ZnRu2B2 (space group P4/mbm)
functional: MACE-MPA-0 (machine-learned potential)
remark: without LO-TO splitting
highest Γ-point phonon frequency: 615 cm-1